## rhombohedral CaMgS2 (space group R-3m), (10-10)-oriented surface, 6.7 Å thick layer
GGA-PBE results
E_vac − E_CBM: 3.25 eV

## rhombohedral Pt3SSe5 (space group R3), isolated sheet, layer number N = 1
DFT-LDA results
remark: doubtful
E_vac − E_CBM: 4.69 eV

## TlAlPAs (space group P3m1), (11-20) surface, 10.3 Å film
r2SCAN meta-GGA results
E_vac − E_CBM: 4.28 eV

## rhombohedral ordered AlP0.5As0.5 (space group R3m), (11-20)-oriented surface, 6.0 Å thick layer
PBE+D3(BJ) results
E_vac − E_CBM: 5.08 eV

## monoclinic ordered Hf0.5Zr0.5S2 (space group P2/m), isolated sheet, layer number N = 1
GGA-PBE results
E_vac − E_CBM: 5.35 eV

## LaTaO4 (space group P2/c), (010) surface, 11.3 Å film
GGA-PBEsol results
E_vac − E_CBM: 2.98 eV

## orthorhombic ordered Si0.25Ge0.75 (space group Imm2), (010)-oriented surface, H-capped slab of thickness 19.6 Å
GGA-PBEsol results
E_vac − E_CBM: 4.03 eV

## Bi2Te2Se (space group R-3m), sheet, 1 layer
PBE+D3(BJ) results
E_vac − E_CBM: 4.44 eV

## GeSiO4 (space group I41md), (110) surface, 4.3 Å film
DFT-LDA results
E_vac − E_CBM: 5.85 eV

## In2PSb (space group R3m), (11-20) surface, 8.8 Å film
GGA-PBE results
E_vac − E_CBM: 3.71 eV

## ScPO4 (space group I-4), (100) surface, 11.4 Å film
PBE0 results
E_vac − E_CBM: 2.93 eV

## antifluorite K2Se (space group Fm-3m), (111) surface, 8.6 Å film
GGA-PBE results
E_vac − E_CBM: 1.25 eV